Computed values

Within HSE, intermetallic MgAuSn<sub>2</sub> (space group Cmcm, orthorhombic) is found to have a calculated electronic band gap of 0.0 eV.
Within HSE, rhombohedral BiFeO3 (space group R3c) (+6.75% shear strain between [1-100] and [0001]) is found to have a calculated electronic band gap of 3.4 eV.